Compound  Symmetry  Functional  RPA-corrected average energy of a set of vacancies [eV]
Sc2ReSi2  Immm  r²SCAN with the RPA's correction  2.69
Au2In  I4/mmm  r²SCAN with the RPA's correction  0.93
LiPt2Be  Fm-3m  r²SCAN with the RPA's correction  1.64
fluorite-type cobalt disilicide  -  r²SCAN with the RPA's correction  1.57
YAu2  I4/mmm  r²SCAN with the RPA's correction  1.63
LaPd5  P6/mmm  r²SCAN with the RPA's correction  1.39